| compound | case | theory | remark | result |
|---|---|---|---|---|
| inward diffusion of C at the Ru/Si-terminated CsCl-type RuSi(110) surface | 1.4 C atoms/nm², from its most stable site on the surface to that up to 2.15 Å deep | BEEF-vdW on rescaled rev-vdW-DF2 geometries | not checked against measurements | overall activation barrier Ea (not ZPE-corrected) 1.12 eV |
| isolated system of one neutral gold atom and one neutral thallium atom | lowest electronic state found, relative to the separate atoms | scalar-relativistic ωB97M-V | not checked against measurements; lacks spin-orbit coupling, which matters here | interaction energy at a separation of 1.2 Å 164.5 eV; interaction energy at a separation of 1.3 Å 108.0 eV; interaction energy at a separation of 1.4 Å 71.31 eV; interaction energy at a separation of 1.5 Å 46.29 eV; interaction energy at a separation of 1.6 Å 29.45 eV; interaction energy at a separation of 1.8 Å 10.67 eV |
| amorphous oxide with a metal composition of In:Ga:Zn = 5:1:6 | In atom (bonded to 5 O; 3.52 Å from the defect) at an O vacancy (charge 0; the missing O was bonded to 1 In and 3 Zn; nearest metals In at 1.5 Å, Zn at 1.5 Å, Zn at 2.4 Å, Zn at 2.9 Å and In at 3.5 Å) | r²SCAN | not checked against measurements; a learned potential made the glass; it may ionize in a larger cell; with the core hole its sign may differ | initial-state indium 1s core-electron binding energy minus its mean value in the film without defects -0.02 eV; In 1s binding energy shift without final-state effects, relative to the same atom in the absence of the defect -0.01 eV |
| reaction RuO(chd)* → Ru(chd)* + O* on Ru(10-15) | chd: 1,3-cyclohexadiene | r2SCAN+rVV10//rev-vdW-DF2 | this method puts whole depositions too far uphill | reaction energy with each species adsorbed separately -0.52 eV |
| substitutional defect Nb_W in an unsupported 2H-WTe2 sheet one monolayer thick | - | HSE06 | depends on the cell's size; such values missed their lab check | donor level (+1/0) above Ev -0.18 eV; donor level (+1/0) below Ec 1.70 eV; ε(+1/0) − E_vac -5.17 eV; acceptor level (0/-1) above Ev 0.43 eV; acceptor level (0/-1) below Ec 1.10 eV; ε(0/-1) − E_vac -4.57 eV |
| heavily Al-doped 4H-SiC (P6_3mc) with 2.78% substitution on the Si sublattice (1.3×10²¹ cm⁻³) | periodic array of neutral dopants, site beside 4 C (hexagonal), at the undoped r2SCAN lattice, site symmetry 3m, no spin-orbit coupling | r²SCAN | not checked against measurements; another form is close in energy, and other methods may prefer it | zone-folding-corrected Fermi velocity ratio vF(doped)/vF(undoped band) 0.91; unfolded spectral weight at the Fermi wave vector kF 79 %; Al character of the band at the Fermi surface 3.4 %; projected weight of the undoped band on the atom to be replaced, at the Fermi surface 0.7 % |
| an isolated pair of neutral Na and Cd atoms | lowest electronic state found, relative to the separate atoms | scalar-relativistic LDA | not checked against measurements | interaction energy at a separation of 0.2 Å 9616.7 eV; interaction energy at a separation of 0.25 Å 5905.8 eV; interaction energy at a separation of 0.3 Å 3878.7 eV; interaction energy at a separation of 0.35 Å 2698.0 eV; interaction energy at a separation of 0.4 Å 1938.3 eV; interaction energy at a separation of 0.45 Å 1402.4 eV |
| COH on the Si/Ti-terminated C54 TiSi2(131) surface (a < b < c setting) | - | r2SCAN+rVV10//rev-vdW-DF2 | the same calculation in rev-vdW-DF2 missed its lab check | formation energy relative to CH4(g), H2O(g) and H2(g) 1.70 eV |
| an intermediate of the gas-phase ligand exchange CoCl2 + AlH3 → CoHCl + AlH2Cl | quartet, with both the old and the new bonds | ωB97X-D3(BJ) | - | S − ΣS(free reactants) at 298 K, 1 bar -123.0 J/(mol K); additional inter-reactant Co–Al bond distance 2.73 Å; Mayer bond order of the additional Co–Al bond between the two reactants 0.26; total Hirshfeld charge of the reactant 1 fragment 0.05 e; integrated spin density on the atoms of reactant 1 2.91 |
| isolated system of one neutral magnesium atom and one neutral zinc atom | lowest electronic state found, relative to the separate atoms | scalar-relativistic ωB97M-V | not checked against measurements | interaction energy at a separation of 1.8 Å 4.390 eV; interaction energy at a separation of 2 Å 2.446 eV; interaction energy at a separation of 2.2 Å 1.343 eV; interaction energy at a separation of 2.4 Å 0.720 eV; interaction energy at a separation of 2.6 Å 0.371 eV; interaction energy at a separation of 2.8 Å 0.176 eV |
| M-phase (P21/c) ZrO2 (010) film with 6 layers of metal ions and vacuum on both sides | with 2 H2O taken up on each face per 27 Å² cell | r2SCAN+rVV10 | not checked against measurements; sensitive to the arrangement of H; the k-mesh can miss a band edge | electron affinity (EA) from the bulk conduction band minimum, higher-vacuum-level face 1.92 eV; electron affinity E_vac − EC (bulk EC, lower of the two faces' vacuum levels) 1.37 eV |
| am-In2O3 | O atom (bonded to 4 In at 2.02 to 2.36 Å), defect-free, quenched sample 4 | r2SCAN with semicore states | such values missed their lab check; a learned potential made the glass | ¹⁷O quadrupole coupling C_Q (eQV_zz/h) 1.86 MHz |
| low-density amorphous InGaZnO4 (5.53 g/cm³) | O atom (bonded to 3 Ga; 2.75 Å from the defect) at an O vacancy (charge +2; the missing O was bonded to 2 Ga and 2 Zn; nearest metals Zn at 2.1 Å, Ga at 2.3 Å, Ga at 2.4 Å, Zn at 2.4 Å and Ga at 2.9 Å) | r²SCAN | not checked against measurements; a learned potential made the glass; without the cell's charged background, about 0.2 eV higher per unit of positive charge; with the core hole its sign may differ | initial-state oxygen 1s core-electron binding energy minus its mean value in the film without defects 1.19 eV; O 1s binding energy shift without final-state effects, relative to the same atom in the absence of the defect 0.76 eV |
| gas-phase dissociative ionization e⁻ + ZnMe(dmp) → ZnMe + dmp⁺ (rearranged) + 2 e⁻ | dmp: 3-dimethylaminopropyl | B2GP-PLYP-D3(BJ)//ωB97X-D3(BJ) | not checked against measurements | 0 K thermochemical threshold energy 8.22 eV |
| amorphous SiO2 with 4.1 OH per nm² | gain peak (mostly the antisymmetric Si-O stretch of O bonded to two Si) in the infrared difference spectrum (after less before, reacting groups only, field normal to the surface, 20 cm-1 line width) of the step O-SiHCl2* + H2O → O-SiHCl(OH)* + HCl (earlier: SiHCl3 binds at O-H and loses Cl as HCl), 1.5 nm² cell | r2SCAN+rVV10 | such values missed their lab check in r2SCAN+rVV10; one small patch, and a learned potential made the glass; the product may have lower forms | harmonic frequency ω 1113 cm^-1 |
| the reaction C2H2* → 2 CH* on Al/Co-terminated CoAl(110) | - | rev-vdW-DF2 | this method missed its lab check | Ea from the adsorbed reactant 1.62 eV; transition-state energy referenced to the vapor-phase reactant -1.44 eV |